DFT results

compound & symmetry & method & remark & longitudinal sound velocity vl (polycrystalline) [km/s] & shear sound speed (polycrystalline) [km/s] & Debye temperature ΘD from the average sound velocity [K] \\
\hline
Al8 Co4 Ni1 Pt1 Ru2 & I4/mmm & r2SCAN meta-GGA & - & 6.757 & 3.826 & 548.7 \\
Al2InB3P3Sb3 & P31m & PET-OMAD-S (machine-learned potential) & - & 5.768 & 3.371 & 410.9 \\
YLuBiSbO8 & C2 & DFT (PBEsol) & - & 5.431 & 2.880 & 413.1 \\
In2AlGa3As4Sb2 & P1 & DFT (PBEsol) & doubtful: it relaxed to a cell whose proportions differ from the given one's by over 8% & 4.348 & 2.450 & 272.9 \\
Al8 As3 N4 P1 & Cm & SevenNet-l3i5 (machine-learned potential) & - & 6.221 & 3.184 & 427.9 \\
C1 Ge2 Si5 Sn2 & Cm & MACE-MPA-0 (machine-learned potential) & - & 5.114 & 2.728 & 327.7 \\
Cd3 Mg1 Y2 Zn1 & Cm & DFT (PBEsol) & - & 3.974 & 2.078 & 245.4 \\
Al1 Fe3 Nb2 & P63/mmc & DFT (PBEsol) & - & 6.672 & 3.682 & 516.4 \\
antiperovskite Sr3SnO & Pm-3m & optPBE-vdW & - & 4.460 & 2.780 & 301.4 \\
Fe5 Pd1 & P2/m & r2SCAN meta-GGA & - & 5.394 & 2.573 & 371.1 \\
Al1 As6 Ga5 In2 Sb2 & Fmm2 & PET-OMat-S (machine-learned potential) & - & 4.291 & 2.456 & 271.6 \\
Ga6AlBP4Sb4 & Cm & PET-OMAD-S (machine-learned potential) & - & 4.790 & 2.681 & 313.6 \\